At the r2SCAN+rVV10 level, Al(OH)2Cl·2H2O (C2/c, no. 15) shows a nearest neighbours (O–H) of 0.96 Å, a nearest neighbours (Al–O) of 1.84 Å and a nearest neighbours (H–Cl) of 2.18 Å.
According to r²SCAN, Sr2CeO4 (Pbam) has a nearest neighbours (Ce–O) of 2.19 Å and a nearest neighbours (Sr–O) of 2.50 Å.
According to r2SCAN+rVV10, Ba2GaAlTe5 (Cmc21) has a nearest neighbours (Ga–Te) of 2.59 Å, a nearest neighbours (Al–Te) of 2.61 Å and a nearest neighbours (Ba–Te) of 3.44 Å.
According to r2SCAN+rVV10, Mg4ZnSe5 (R3m, no. 160) has a nearest neighbours (Zn–Se) of 2.45 Å and a nearest neighbours (Mg–Se) of 2.55 Å.
According to r²SCAN, pyrite-type palladium diarsenide has a nearest neighbours (As–As) of 2.42 Å and a nearest neighbours (Pd–As) of 2.52 Å.
According to r²SCAN, NaEuAsS4 (Ama2) has a nearest neighbours (As–S) of 2.19 Å, a nearest neighbours (Na–S) of 2.71 Å and a nearest neighbours (Eu–S) of 2.91 Å.
At the r²SCAN level, Al10Si2O19 (Pm, no. 6) shows a nearest neighbours (Si–O) of 1.56 Å and a nearest neighbours (Al–O) of 1.70 Å.
At the r²SCAN level, Ag2GeSeS2 (Cmc2_1, no. 36) shows a nearest neighbours (Ge–S) of 2.19 Å, a nearest neighbours (Ge–Se) of 2.42 Å and a nearest neighbours (Ag–S) of 2.52 Å.
According to r²SCAN, YbMgNiH4 (P2_13, no. 198) has a nearest neighbours (Ni–H) of 1.57 Å, a nearest neighbours (Mg–H) of 2.09 Å and a nearest neighbours (Yb–H) of 2.37 Å.
At the r²SCAN level, double perovskite LiSr2ReO6 (I4/m, no. 87) shows a nearest neighbours (Re–O) of 1.87 Å, a nearest neighbours (Li–O) of 2.09 Å and a nearest neighbours (Sr–O) of 2.59 Å.
At the r²SCAN level, Ag2Ga2Se3S (C2, no. 5) shows a nearest neighbours (Ga–S) of 2.31 Å, a nearest neighbours (Ga–Se) of 2.41 Å and a nearest neighbours (Ag–S) of 2.52 Å.
According to r2SCAN+rVV10, PrCoSi (P4/nmm, no. 129) has a nearest neighbours (Co–Si) of 2.33 Å and a nearest neighbours (Pr–Co) of 2.99 Å.